First-principles data

monoclinic HfO2, Ni_Hf, total magnetic moment 2 μB for q = +2 and 1 μB for q = +1 by hybrid DFT (HSE06) (remark: the same atoms are lower as another defect; from an extrapolated curve; such values missed their lab check) → reorganisation energy λ for q = +2, starting at the q = +1 equilibrium geometry 0.98 eV, S (q = +2, from the q = +1 geometry) 29